DFT results

| Formula | Symmetry | Functional | Result |
|---|---|---|---|
| La2Ni15Al2 | R-3m | r2SCAN meta-GGA | average partial charge on lanthanum by Bader partitioning 1.45 e; average partial charge on nickel by Bader partitioning -0.40 e; average partial charge on aluminum by Bader partitioning 1.57 e |
| 1T-TiS2 | - | r2SCAN+rVV10 | average partial charge on titanium by Bader partitioning 1.86 e; average partial charge on sulfur by Bader partitioning -0.93 e |
| LaPS4 | P21/c | r2SCAN+rVV10 | average partial charge on lanthanum by Bader partitioning 1.96 e; average partial charge on phosphorus by Bader partitioning 1.62 e; average partial charge on sulfur by Bader partitioning -0.90 e |
| SrTeCl6 | R-3 | r2SCAN+rVV10 | average partial charge on strontium by Bader partitioning 1.65 e; average partial charge on tellurium by Bader partitioning 1.88 e; average partial charge on chlorine by Bader partitioning -0.59 e |
| NaFe2Mo3O12 | P-1 | r2SCAN+U | average partial charge on sodium by Bader partitioning 0.91 e; average partial charge on iron by Bader partitioning 1.81 e; average partial charge on molybdenum by Bader partitioning 2.78 e; average partial charge on oxygen by Bader partitioning -1.07 e |
| AuScSnTe3 | P21/m | r2SCAN+rVV10 | average partial charge on gold by Bader partitioning -0.37 e; average partial charge on scandium by Bader partitioning 1.67 e; average partial charge on tin by Bader partitioning 0.77 e; average partial charge on tellurium by Bader partitioning -0.69 e |
| Y4InTe3 | Cmmm | r2SCAN+rVV10 | average partial charge on yttrium by Bader partitioning 1.65 e; average partial charge on indium by Bader partitioning -2.04 e; average partial charge on tellurium by Bader partitioning -1.51 e |
| Y2Sn5 | Pmmn | r2SCAN meta-GGA | average partial charge on yttrium by Bader partitioning 1.55 e; average partial charge on tin by Bader partitioning -0.62 e |
| Ru2GeAs | Pmc21 | r2SCAN meta-GGA | average partial charge on ruthenium by Bader partitioning -0.12 e; average partial charge on germanium by Bader partitioning 0.31 e; average partial charge on arsenic by Bader partitioning -0.07 e |
| SrGe3Se4 | Pm | r2SCAN+rVV10 | average partial charge on strontium by Bader partitioning 1.48 e; average partial charge on germanium by Bader partitioning 0.64 e; average partial charge on selenium by Bader partitioning -0.85 e |
| Yb5Co4Ge10 | P4/mbm | r2SCAN meta-GGA | average partial charge on ytterbium by Bader partitioning 1.43 e; average partial charge on cobalt by Bader partitioning -0.47 e; average partial charge on germanium by Bader partitioning -0.53 e |
| FrBe2F5 | C2 | r2SCAN meta-GGA | average partial charge on francium by Bader partitioning 0.96 e; average partial charge on beryllium by Bader partitioning 1.79 e; average partial charge on fluorine by Bader partitioning -0.91 e |